Simulation summary

compound & space group & system & theory & remark & me* [mₑ] \\
\hline
C12H10P2Te2 & P1, triclinic & at 6 GPa & r²SCAN+D3(BJ) & - & 2.13 \\
YGaN2 & P3m1, trigonal & - & PBEsol & - & 0.21 \\
MgBeSi2P4 & I-4, tetragonal & - & PBEsol & - & 0.42 \\
RbSrCl3 & P4/mbm, tetragonal & - & r2SCAN & - & 0.44 \\
Ag7Zr6F31 & R-3, rhombohedral & under uniaxial strain of -1% in the [11-20] direction & HSE06 & - & 0.73 \\
MgCu2F12 & P-4m2, tetragonal & at 1 GPa & r²SCAN+rVV10 & doubtful & 0.76 \\
SrAsH & R3m, rhombohedral & -0.75% biaxial strain parallel to (0001) & r²SCAN+rVV10 & - & 0.36 \\
ordered Hf0.5Zr0.5O2 & P-4m2, tetragonal & +2.4% biaxial strain parallel to (001) & AM05 & - & 0.77 \\
Ga4AlP2As3 & Imm2, orthorhombic & -1.2% biaxial strain parallel to (010) & PBEsol & - & 0.13 \\
Pb3SnSe2Te2 & R3m, rhombohedral & - & r2SCAN & - & 0.14 \\
BaSbO3 & C2/m, monoclinic & uniaxial ε_[001] = +2.25%, ε⊥ = 0 & r2SCAN & doubtful & 0.26 \\
BaCaBiBr & R-3m, rhombohedral & under uniaxial strain of -3% in the [1-100] direction & WC & - & 0.22 \\